| Compound | Case | Method | Result |
|---|---|---|---|
| first intermediate in the aqueous cleavage of the Mo-O bond of MoO2(OH)-OMoO2OH (a cluster model of MoO3) by oxalic acid | 3 further explicit waters, etchant at 1 mol/L, a path on which the metal first binds the new group; at this point: with the bond whole and a new group other than water on the metal | ωB97M-V/SMD//B3LYP-D4 | Wiberg bond index of the Mo–O bond to the leaving group 0.74; IAO charge on the central Mo atom 1.87 e; IAO charge on the leaving O -0.79 e |
| intermediate minimum on the reaction profile for Mo–O scission by the F⁻ anion in the water-solvated MoO3 model cluster MoO2(OH)-OMoO2OH | 6 further explicit waters, etchant at 1 mol/L, a path on which the metal first binds the new group; at this point: with the bond whole and a new group other than water on the metal | ωB97M-V/SMD//B3LYP-D4 | Wiberg bond index of the Mo–O bond to the leaving group 0.72; IAO charge on the central Mo atom 1.93 e; IAO charge on the leaving O -0.81 e; Wiberg bond index (WBI) for the new Mo-F bond 0.56 |